Simulation summary

At the GGA-PBEsol level, the (110) surface of Sr3In4Ge2 in C2/m (8.6 Å film) shows an E_surf of 0.68 J m-2.
At the HSE12 level, the (110) surface of Rb3TaSe2Po2 in Fmm2 (12.7 Å film) (remark: doubtful: it includes the strain energy of another functional's geometry) shows an E_surf of 0.15 J m-2.
According to r²SCAN, In2ZrF6 (010) in C2/m, no. 12 (3.9 Å thick) has an E_surf of 0.20 J m-2.
At the optB88-vdW level, the (100) surface of CdHg4SSe4 in Imm2 (8.6 Å film) (remark: doubtful: it includes the strain energy of another functional's geometry) shows an E_surf of 0.36 J m-2.
At the SevenNet-l3i5+D3(BJ) (machine-learned potential) level, ordered Mg0.25Cd0.5Zn0.25S (11-20) in R3m, no. 160 (8.0 Å thick) shows an E_surf of 0.61 J m-2.
According to DFT-LDA, the (001) surface plane of Mg5Ga2 (pentamagnesium digallide) in C2/c, no. 15 (11.3 Å thick) (remark: doubtful: it includes the strain energy of another functional's geometry) has an E_surf of 0.94 J m-2.
According to r²SCAN+D4+SOC, CuGa2Te4 (101) in I-42m, no. 121 (5.2 Å thick) (remark: doubtful: it includes the strain energy of another functional's geometry) has an E_surf of 0.51 J m-2.
According to r²SCAN+SOC, the (100) surface of ScHf2Zn9 in C2/m (8.4 Å film) (remark: doubtful: it includes the strain energy of another functional's geometry) has an E_surf of 1.58 J m-2.
At the r²SCAN+SOC level, Mg4Pt2Ag (10-11) in R-3m, no. 166 (11.5 Å thick) (remark: doubtful: it includes the strain energy of another functional's geometry) shows an E_surf of 1.29 J m-2.
At the r²SCAN level, La3GaSi (010) in P21/m, no. 11 (9.7 Å thick) (remark: doubtful: it includes the strain energy of another functional's geometry) shows an E_surf of 0.90 J m-2.
At the bond-order (force field) level, CdZn2Te3 (010) in Imm2, no. 44 (13.2 Å thick) shows an E_surf of 0.71 J m-2.
According to MACE-MPA-0 (machine-learned potential), the (001) surface of SrZnGa2 in Cmcm (13.4 Å film) has an E_surf of 0.32 J m-2.
At the MACE-MPA-0 (machine-learned potential) level, stannite copper iron tin sulfide (100) (10.8 Å thick) (remark: not the ground state) shows an E_surf of 0.60 J m-2.
At the r²SCAN+SOC level, LaAuZn2Ge (100) in I4mm, no. 107 (8.5 Å thick) shows an E_surf of 1.19 J m-2.
At the HSE level, the (100) surface of AgSbS2 in P4mm (5.5 Å film) (remark: doubtful: it includes the strain energy of another functional's geometry) shows an E_surf of 0.05 J m-2.
According to GGA-PBEsol, LaIrSbO6 (11-20) in P312, no. 149 (7.9 Å thick) has an E_surf of 1.27 J m-2.
At the DFT-LDA level, BaSrCa2Sb2O (100) in I4mm, no. 107 (12.0 Å thick) (remark: doubtful: it includes the strain energy of another functional's geometry) shows an E_surf of 0.99 J m-2.
According to HSE, Ti2WCu4Al (010) in P21/m, no. 11 (6.7 Å thick) (remark: doubtful: it includes the strain energy of another functional's geometry) has an E_surf of 1.99 J m-2.
According to GGA-PBEsol, Ba3Rh (100) in Cmcm, no. 63 (10.6 Å thick) has an E_surf of 0.55 J m-2.
At the PET-OMAD-S (machine-learned potential) level, K2NbCl2Br4 (001) in C2/m, no. 12 (5.9 Å thick) shows an E_surf of 0.06 J m-2.
At the PET-OMAD-S (machine-learned potential) level, Au3Ag2In4 (11-20) in P3m1, no. 156 (9.0 Å thick) shows an E_surf of 0.74 J m-2.
According to mBEEF, BaSn2Te3 (11-20) in P-3m1, no. 164 (9.2 Å thick) (remark: doubtful: it includes the strain energy of another functional's geometry) has an E_surf of 0.21 J m-2.
At the GGA-PBEsol level, Ir3Rh (111) in Pm-3m, no. 221 (13.2 Å thick) shows an E_surf of 2.64 J m-2.
According to CHGNet 0.3.0 (machine-learned potential), MnPt3 (0001) in P63/mmc, no. 194 (6.7 Å thick) has an E_surf of 0.77 J m-2.
According to GGA-PBEsol, the (001) surface plane of ScGe (scandium monogermanide) in I41/amd, no. 141 (10.0 Å thick) has an E_surf of 1.14 J m-2.
At the vdW-DF3-opt1 level, the (100) surface of CaIn2Ir4Ge4 in I-42m (10.3 Å film) (remark: doubtful: it includes the strain energy of another functional's geometry) shows an E_surf of 1.96 J m-2.
According to HISS+SOC, Sc2Zr2N3 (001) in C2/m, no. 12 (5.4 Å thick) (remark: doubtful: it includes the strain energy of another functional's geometry) has an E_surf of 2.18 J m-2.
According to r²SCAN, Ca2RuGa3 (10-10) in P63/mmc, no. 194 (14.2 Å thick) has an E_surf of 0.87 J m-2.
At the r²SCAN level, RhCo5Ni2 (100) in Pmmn, no. 59 (8.1 Å thick) (remark: doubtful: it includes the strain energy of another functional's geometry) shows an E_surf of 2.20 J m-2.
At the GGA-PBEsol level, Hf2WTiC4 (11-20) in R3m, no. 160 (6.3 Å thick) shows an E_surf of 3.46 J m-2.
At the r²SCAN level, ZrCoGe (010) in Pnma, no. 62 (9.7 Å thick) shows an E_surf of 2.28 J m-2.
According to GGA-PBEsol, Ti2Ga (001) in Cmcm, no. 63 (6.8 Å thick) has an E_surf of 2.02 J m-2.